{"formula": "α-cristobalite SiO2(101) with 4.9 single silanols per nm²", "case": "etch step (*O)3SiF + H2(g) → (*O)2SiHF + *OH (H2 breaking the Si-O back bond), 1.63 nm² cell", "xc": "r²SCAN+rVV10", "Si-H distance at the transition state (a bond that the reaction forms) [Å]": 1.67, "O-H distance at the transition state (a bond that the reaction forms) [Å]": 1.16, "H-H distance at the transition state (a bond that the reaction breaks) [Å]": 1.08, "Si-O distance at the transition state (a bond that the reaction breaks) [Å]": 1.80, "lower bound on the transition state's imaginary frequency [cm-1]": 1198}
{"formula": "Si(001)-(2×1):H surface with SB steps of the rebonded type, bare only at the reaction site", "case": "reaction Si2H5* + H* → SiH2* + SiH4(g) (elimination from an adsorbed fragment; the group's SiH3 leaves with the other site's H) at two neighbouring rebonded atoms at a step's foot (Si-Si2H5 and Si-H), 4.73 nm² cell", "xc": "r²SCAN+rVV10", "Si-H distance at the transition state (a bond that the reaction forms) [Å]": 1.67, "Si-Si distance at the transition state (a bond that the reaction breaks) [Å]": 2.81, "Si-H distance at the transition state (a bond that the reaction breaks) [Å]": 1.65, "lower bound on the transition state's imaginary frequency [cm-1]": 266}
{"formula": "4H-SiC(0001) with a monolayer of H (one on each outermost Si atom)", "case": "etch step (*C)SiH3 + H(g) → *C• + SiH4(g) (H• breaking the last Si-C back bond, from the Si side; once the site has reacted with 2 H2), 0.98 nm² cell", "xc": "r²SCAN+rVV10", "remark": "on the hexagonally stacked one of this polytype's two terraces; other bonds change too", "Si-H distance at the transition state (a bond that the reaction forms) [Å]": 1.72, "Si-C distance at the transition state (a bond that the reaction breaks) [Å]": 2.17, "lower bound on the transition state's imaginary frequency [cm-1]": 439}